First-principles data

Within PET-OMAD-S (machine-learned potential), ZrS2 (Pa-3) is found to have a cell volume per atom of 21 Å³ per atom.
Within PBEsol, WTiZrSi<sub>6</sub> (P2) is found to have a formation energy per atom of -0.6 eV/atom.
Within PBEsol, Ni<sub>2</sub>CoFeB<sub>2</sub> (Fmm2) (uniaxially strained by +1.2% along [010]) is found to have a unit-cell edge length a of 4.140 angstrom, a b-axis lattice constant of 7.122 angstrom, a cell parameter along the c axis of 6.955 angstrom, a D<sub>calc</sub> of 8.220 g/cm³, a mean NN distance of 2.106 angstrom and a minimum first-shell distance around Co of 2.135 angstrom.
TiHfO<sub>4</sub> (Pmmn) (under 5 GPa pressure) was studied in PET-MAD-S 1.6 (machine-learned potential), where its cell volume per atom equals 10 Å³ per atom.